Computed values

PBEsol + Boltzmann transport run on γ-AlTi (P4/mmm) (remark: the same calculation in r2SCAN missed its lab check) finished: ρ_a(373 K), phonon-limited = 20.9 μΩ cm, ρ_ph along the c axis at 373 K = 37.5 μΩ cm, orientationally averaged phonon-limited resistivity at 373 K = 24.5 μΩ cm
PBEsol + Boltzmann transport run on AlTi2N (P63/mmc) (remark: the same calculation in r2SCAN missed its lab check) finished: ρ_a(373 K), phonon-limited = 22.0 μΩ cm, ρ_ph along the c axis at 373 K = 29.7 μΩ cm, orientationally averaged phonon-limited resistivity at 373 K = 24.1 μΩ cm
r2SCAN + Boltzmann transport run on CuMg2 (Fddd), cell axes in order of increasing length a, b, c (remark: this method missed its lab check) finished: ρ_a(373 K), phonon-limited = 6.81 μΩ cm, electrical resistivity due to phonon scattering at 373 K, current along b = 8.58 μΩ cm, ρ_ph along the c axis at 373 K = 9.54 μΩ cm, orientationally averaged phonon-limited resistivity at 373 K = 8.15 μΩ cm
r2SCAN + Boltzmann transport run on IrO2 (P42/mnm) (remark: this method missed its lab check) finished: ρ_a(373 K), phonon-limited = 10.8 μΩ cm, ρ_ph along the c axis at 373 K = 18.0 μΩ cm, orientationally averaged phonon-limited resistivity at 373 K = 12.5 μΩ cm
r2SCAN+SOC + Boltzmann transport run on AlB2-type TaB2 (P6/mmm) (remark: the same calculation in r2SCAN missed its lab check; the phonons aren't converged) finished: ρ_a(373 K), phonon-limited = 17.4 μΩ cm, ρ_ph along the c axis at 373 K = 16.3 μΩ cm, orientationally averaged phonon-limited resistivity at 373 K = 17.0 μΩ cm
PBEsol + Boltzmann transport run on hexagonal close-packed Pb (remark: the phonons aren't converged; the lattice has imaginary phonons at 295 K in one or more functionals; the mean free path is too short for Boltzmann transport to be reliable) finished: ρ_a(373 K), phonon-limited = 19.5 μΩ cm, ρ_ph along the c axis at 373 K = 16.7 μΩ cm, orientationally averaged phonon-limited resistivity at 373 K = 18.4 μΩ cm
r2SCAN+SOC + Boltzmann transport run on Os2Al3 (I4/mmm) (remark: the same calculation in r2SCAN missed its lab check) finished: ρ_a(373 K), phonon-limited = 20.0 μΩ cm, ρ_ph along the c axis at 373 K = 82.8 μΩ cm, orientationally averaged phonon-limited resistivity at 373 K = 26.7 μΩ cm
r2SCAN+SOC + Boltzmann transport run on NiAs-type BiNi (remark: the same calculation in r2SCAN missed its lab check) finished: ρ_a(373 K), phonon-limited = 15.9 μΩ cm, ρ_ph along the c axis at 373 K = 21.1 μΩ cm, orientationally averaged phonon-limited resistivity at 373 K = 17.3 μΩ cm
PBEsol + Boltzmann transport run on GaCu2Sr (R-3m) (remark: the same calculation in r2SCAN missed its lab check) finished: ρ_a(373 K), phonon-limited = 12.2 μΩ cm, ρ_ph along the c axis at 373 K = 80.6 μΩ cm, orientationally averaged phonon-limited resistivity at 373 K = 17.1 μΩ cm
r2SCAN+SOC + Boltzmann transport run on NiAs-type BiPt (remark: the same calculation in r2SCAN missed its lab check) finished: ρ_a(373 K), phonon-limited = 17.6 μΩ cm, ρ_ph along the c axis at 373 K = 25.7 μΩ cm, orientationally averaged phonon-limited resistivity at 373 K = 19.7 μΩ cm
r2SCAN+SOC + Boltzmann transport run on LuOs2 (P63/mmc) (remark: the same calculation in r2SCAN missed its lab check; the mean free path is too short for Boltzmann transport to be reliable) finished: ρ_a(373 K), phonon-limited = 199 μΩ cm, ρ_ph along the c axis at 373 K = 88.9 μΩ cm, orientationally averaged phonon-limited resistivity at 373 K = 141 μΩ cm
RPBE + Boltzmann transport run on ScGe (Cmcm) (remark: the same calculation in r2SCAN missed its lab check) finished: ρ_a(373 K), phonon-limited = 85.0 μΩ cm, electrical resistivity due to phonon scattering at 373 K, current along b = 45.8 μΩ cm, ρ_ph along the c axis at 373 K = 15.3 μΩ cm, orientationally averaged phonon-limited resistivity at 373 K = 30.3 μΩ cm
r2SCAN + Boltzmann transport run on PdY (Cmcm) (remark: this method missed its lab check) finished: ρ_a(373 K), phonon-limited = 19.5 μΩ cm, electrical resistivity due to phonon scattering at 373 K, current along b = 34.3 μΩ cm, ρ_ph along the c axis at 373 K = 13.8 μΩ cm, orientationally averaged phonon-limited resistivity at 373 K = 19.6 μΩ cm
PBEsol + Boltzmann transport run on breithauptite (NiSb) (P63/mmc) (remark: the same calculation in r2SCAN missed its lab check) finished: ρ_a(373 K), phonon-limited = 10.2 μΩ cm, ρ_ph along the c axis at 373 K = 13.3 μΩ cm, orientationally averaged phonon-limited resistivity at 373 K = 11.0 μΩ cm
PBEsol + Boltzmann transport run on tr6-CaSi2 (remark: the same calculation in r2SCAN missed its lab check) finished: ρ_a(373 K), phonon-limited = 27.2 μΩ cm, ρ_ph along the c axis at 373 K = 37.5 μΩ cm, orientationally averaged phonon-limited resistivity at 373 K = 29.9 μΩ cm
PBEsol + Boltzmann transport run on Ni3SrGe2 (P63/mmc) (remark: the same calculation in r2SCAN missed its lab check) finished: ρ_a(373 K), phonon-limited = 12.4 μΩ cm, ρ_ph along the c axis at 373 K = 226 μΩ cm, orientationally averaged phonon-limited resistivity at 373 K = 18.1 μΩ cm